Calculated properties

When W2EuKO6 (space group Fm-3m) is calculated with DFT-r2SCAN, the magnetic moment is 0.69 Bohr magnetons per atom.
When BaClF (space group Pnma) is calculated with r2SCAN0, the magnetic moment is 0.00 Bohr magnetons per atom.
When β-ZrNCl is calculated with r2SCAN+rVV10, the magnetic moment is 0.00 Bohr magnetons per atom.
We ran r2SCAN+rVV10 on HfTiSe4 (space group P-3m1) and found that its magnetic moment is 0.00 Bohr magnetons per atom.
When Co2SrO3 (space group Cmcm) is calculated with r2SCAN+U, the magnetic moment is 0.00 Bohr magnetons per atom.
We ran DFT-PBE on ZrTl2Cl6 (space group Fm-3m) and found that its magnetic moment is 0.00 Bohr magnetons per atom.
We ran DFT-PBE on V3B2 (space group P4/mbm) and found that its magnetic moment is 0.00 Bohr magnetons per atom.
We ran r2SCAN+rVV10 on In2HgSeS3 (space group Ima2) and found that its magnetic moment is 0.00 Bohr magnetons per atom.